At the HSE03 level, the (010) surface plane of Al₄AsSb₃ [Cm] (4.3 Å thick) shows an IP of 5.6 eV. At the DFT (PBEsol) level, InAl₃As₄ [Cc] shows a mean interatomic distance between indium and its 4 nearest neighbouring atoms of 2.605 Å. At the r2SCAN+D3(BJ) level, an ultrathin sheet of InGaS₂ [P3̄m1] (N = 4 layers) shows an IP of 5.9 eV. According to DFT (PBEsol), the (010) surface plane of marcasite-type osmium diphosphide [Pnnm] (8.8 Å thick) (remark: doubtful) has a workfunction of 5.2 eV. According to r2SCAN+SOC, a neutral vacancy on the W sublattice in W₂Nb₂AsP₃ [Fmm2] (24-atom supercell) has an average DOS within approximately ±0.4 eV of the Fermi level of 0.304 states/eV per atom. At the DFT (PBE) level, neutral antisite In on the Ga sublattice (site 3 of 3) in InGa₃S₆ [R3] (30-atom supercell) shows an average outward relaxation of the first-neighbor shell around the defect of 0.106 Å and a maximum host-atom displacement of 0.130 Å. According to DFT (PBEsol), Ge₂BiSbTe₅ [Cm] has an atomic volume of 31 A^3/atom. At the SevenNet-l3i5+D3(BJ) (machine-learned potential) level, Mg₄ZnO₅ [C2/m] shows an atomic volume of 9 A^3/atom.